DFT results

Calculations on substitutional Ge on the Al site (GeAl) in 2H-aluminum nitride (charge state -1, free-carrier scattering neglected, defect concentration 1 × 10²⁰ cm⁻³) with HSE06 (partly with r²SCAN force constants) + T-matrix and Boltzmann transport (remark: the same calculation in r2SCAN missed its lab check on dopants that give free carriers; the defect's scattering is probably a little low) yield a 300 K lattice thermal conductivity k_⊥c of 105 W/m-K and a lattice thermal conductivity along the c axis at 300 K of 106 W/m-K.
With r²SCAN+rVV10, we obtain for a surface Zr atom (bonded to 6 O, and to N of the adsorbate; 0.8 Å below the adsorbate-free surface's top heavy atom; one of 2 alike) beside intact adsorbed Hf(NEtMe)4 on bare m-ZrO2(-111) surface (areal coverage of 0.75 per square nanometer) a smallest bond length d(Zr–O) of 2.07 Å, a longest Zr–O bond length of 2.36 Å and a Zr(surface)-N(adsorbate) bond distance of 2.32 Å.